Simulation summary

| formula | space group | case | functional | remark | result |
|---|---|---|---|---|---|
| CdHgS2 | P4/mmm | - | r²SCAN | - | mass per unit volume 7.537 g/cc; mean nearest-neighbour distance 2.747 Å; average bond length from Cd to its 6 closest atoms 2.749 Å; average bond length from Hg to its 6 closest atoms 2.749 Å |
| Nb2Sn2S7Se | P3m1 | neutral S-on-Sn antisite (site 2 of 2), 36-atom cell | rVV10 | - | DOS within ~0.4 eV of EF 0.380 states/eV per atom |
| Mo₃TiSe₄Te₄ | P3m1 | Bi replacing Se (BiSe) (site 2 of 4), on 1 of 12 sublattice sites | mBEEF | doubtful: it includes the strain energy of another functional's geometry | energy of substitution 1.73 eV |
| HP-SnPdLa(101̄0) surface | - | 19.7 Å thick | rev-vdW-DF2 | - | vacuum work function 2.94 eV |
| Ta₂ScYO₈ | C2 | P replacing O (PO) (site 4 of 4), on 1 of 16 sublattice sites | PBEsol | - | energy of substitution 7.33 eV |
| AgInSe2 | R-3m | Sc substituting for Ag, 14.3% Sc | PBEsol | - | DOS within ~0.4 eV of EF 0.170 states/eV per atom |
| Nb₃ScBa₄O₁₂ | Im3̄m | neutral Nb vacancy (VNb), 40-atom host supercell | r²SCAN | - | DOS within ~0.4 eV of EF 0.169 states/eV per atom |
| Mg₄Ca₃Sr | P4/mmm | Zr replacing Ca (ZrCa) (site 1 of 3), 16.7% Zr doping | HSE12s | - | DOS within ~0.4 eV of EF 0.710 states/eV per atom |
| rutile SnO₂ | - | Ag replacing Sn (AgSn), on 1 of 8 sublattice sites | r2SCAN+rVV10 | doubtful | total magnetization of the cell 0.500 μ_B; maximum site-projected spin moment 0.183 μ_B |
| Fr2Ni3S4 | Fmmm | neutral Fr interstitial, 36-atom cell, from the pure elements | HSE06 | doubtful: it includes the strain energy of another functional's geometry | ΔEf 2.29 eV |
| PbBaO₃ | Imma | neutral Pb-on-Ba antisite (PbBa), relative to the pure elements, supercell of 30 atoms | BEEF-vdW | doubtful: it includes the strain energy of another functional's geometry | ΔEf 3.87 eV |
| Cu₂Ag₈Mn | C2/m | - | PBEsol | - | magnetization M 0.37 μB per atom |
| AlV₄Se₈ | F4̄3m | Ti replacing vanadium (Ti_V), on 1 of 8 sublattice sites | PET-OMat-S (machine-learned potential) | - | energy of substitution -1.09 eV |
| FeYC | P4₂/mmc | Lu replacing Y (LuY), on 1 of 8 sublattice sites | r²SCAN | - | lattice parameter along the a axis 3.673 Å; cell parameter along the c axis 6.929 Å; doped-site bond distance d_avg, averaged over the 4 nearest neighbours 2.487 Å; volumetric strain based on volume per atom -0.908 % |
| Co₄RuZr₅(110) surface | P4/mmm | 6.7 Å thick | r2SCAN+rVV10 | doubtful: it includes the strain energy of another functional's geometry | surface energy γ 2.30 J/m^2 |
| AlAg₆ | R3̄ | neutral Ag vacancy (VAg), 28-atom host supercell | r²SCAN | - | mean radial shift ⟨Δr⟩ of the defect's first neighbours (negative if inward) -0.041 Å; maximum host-atom displacement 0.146 Å |
| CuLaMgP₂(112̄0) surface | P3m1 | 8.2 Å thick | HSE06 | - | ionisation energy 4.11 eV |
| Y2NiAl8 | P4/mmm | neutral Al interstitial, 33-atom cell | HSE06 | - | DOS within ~0.4 eV of EF 0.310 states/eV per atom |
| PdSr₃Ba | Pm3̄m | neutral O interstitial (Oᵢ), 35-atom host supercell | r²SCAN | - | DOS within ~0.4 eV of EF 0.776 states/eV per atom |
| Co₃Si | P6₃/mmc | Ni replacing Co (NiCo), on 1 of 18 sublattice sites | rev-vdW-DF2 | - | DOS within ~0.4 eV of EF 1.305 states/eV per atom |
| Sc₄P₃Se | Pm3̄m | - | HSE06 | - | maximum phonon frequency at Γ (simulation cell) 318.3 1/cm; Poisson's ratio νH in the Hill approximation 0.217; longitudinal sound velocity vl (polycrystalline) 7.196 km/s; transverse wave speed cT in a polycrystalline solid 4.325 km/s; elastic Debye temperature θD 534.5 K |
| Ni₅Mn | Cmmm | - | HSEsol | - | magnetization M 1.24 μB per atom |
| Ga₂Pt₂ScCa | P3̄m1 | neutral Sc-on-Pt antisite (ScPt), relative to the pure elements, supercell of 36 atoms | PET-OMAD-S (machine-learned potential) | - | ΔEf 2.23 eV |
| In₄AgLa₅(110) surface | P4/mmm | 10.4 Å thick | HSE06 | - | vacuum work function 2.87 eV |
| Y3PtGa3Sn2 | P-62m | - | r2SCAN+SOC | - | volume per atom 22.1 A^3/atom |
| In₆N₂P₃As | P3m1 | S replacing N (SN) (site 2 of 2), on 1 of 8 sublattice sites | WC | doubtful: the moment doesn't fit the electron count, so bands are partly filled on this k-mesh | total magnetization of the cell 0.715 μ_B; maximum site-projected spin moment 0.080 μ_B |
| PtMn₃Nb₂ | P6₃/mmc | - | HISS | doubtful: it relaxed to a cell whose proportions differ from the given one's by over 8% | DOS within ~0.4 eV of EF 0.486 states/eV per atom |
| Ni₅CoFe₂ | Cmmm | - | optB88-vdW | - | magnetization M 1.25 μB per atom |
| In₆Ag₇(101̄1) surface | R3̄m | 14.4 Å thick | HSE12 | - | vacuum work function 4.15 eV |
| MgSnC2O6 | R-3 | - | B1WC | - | calculated widest gap in the density of states around EF 4.929 eV; calculated energy gap between occupied and unoccupied states 4.929 eV |
| MgLaIrGe2 | - | (100) film, about 12 Å thick, with Sc for the outermost La | PBEsol | - | calculated energy band gap 0.00 eV |
| GaZr₂N | R3m | - | r2SCAN+D3(BJ) | - | DOS within ~0.4 eV of EF 0.364 states/eV per atom |